{"compound": "ordered Ge0.9Si0.1", "space_group": "No. 119", "system": "under biaxial strain of -1.2% in the (001) plane", "method": "HSE06", "remark": "doubtful: the k-mesh, or the interpolation on it, may be too coarse", "computed Eg [eV]": 1.00}